Calculations on MAX-phase Zr₂GaC with r2SCAN+rVV10 yield a formation energy from the elements of -0.87 eV per atom. Calculations on Te1 Zn1 in #181 with HSE06 (remark: doubtful: it includes the strain energy of another functional's geometry) yield a formation energy from the elements of -0.45 eV per atom. As measured, Te1 Zn1 (F-43m) has a formation enthalpy of -28.1 kcal/mol (298 K). Calculations on Ba4 Sr1 Te5 in #166 with r2SCAN+D4 (remark: doubtful: it includes the strain energy of another functional's geometry) yield a formation energy from the elements of -2.10 eV per atom. Calculations on Ba1 Fe1 Ru1 Se6 in #149 with r²SCAN (remark: doubtful: it relaxed to a cell whose proportions differ from the given one's by over 8%) yield a formation energy from the elements of -0.58 eV per atom. Calculations on Mg3 Rh1 Sc4 in #123 with SevenNet-0 (machine-learned potential) (remark: doubtful: it relaxed to a cell whose proportions differ from the given one's by over 8%) yield a formation energy from the elements of -0.32 eV per atom. Calculations on N2 Sc1 Y1 in #99 with r²SCAN yield a formation energy from the elements of -2.01 eV per atom. With BEEF-vdW, we obtain for Hf1 N2 Sc3 Sn2 in #156 a formation energy from the elements of -1.19 eV per atom. With HSE06, we obtain for In3 La4 Ni1 in #25 a formation energy from the elements of -0.48 eV per atom. With GGA-PBEsol, we obtain for In2 N1 O1 Ti6 in #225 a formation energy from the elements of -1.11 eV per atom. Calculations on Br1 Ge1 Sr1 in #166 with PET-MAD-S 1.6 (machine-learned potential) yield a formation energy from the elements of -1.51 eV per atom. Calculations on Mg3Cd3S4Te2 in P3m1 with LDA yield a formation energy from the elements of -0.82 eV per atom. Calculations on Ag1 Se4 Sr2 Y1 in #10 with HSE06 yield a formation energy from the elements of -1.79 eV per atom. Calculations on Bi2 Cd2 Ra1 in #164 with GGA-PBEsol yield a formation energy from the elements of -0.37 eV per atom. With r²SCAN, we obtain for Cd1 Mg2 O4 Zn1 in #99 a formation energy from the elements of -2.13 eV per atom. Calculations on Ag3 Si1 in #194 with HSE06 yield a formation energy from the elements of 0.20 eV per atom. With TPSS, we obtain for Cu1 Ru2 Ti3 in #123 (remark: doubtful: it includes the strain energy of another functional's geometry) a formation energy from the elements of -0.51 eV per atom.